Calculated properties

SevenNet-l3i5+D3(BJ) (machine-learned potential) gives trigonal H2Cd2O3 (space group P-3m1) a volume of 11.3 Å³/atom.
PET-MAD-S 1.6 (machine-learned potential) predicts that ZrTiZnSi (space group F222) has a volume of 16.4 Å³/atom.
MACE-MPA-0 (machine-learned potential) predicts that rhombohedral InScO3 (indium scandium oxide) (space group R3m) has a volume of 13.2 Å³/atom.
PET-OMAD-S (machine-learned potential) predicts that tetragonal GeSc2Te4 (space group I-4m2) has a volume of 28.0 Å³/atom.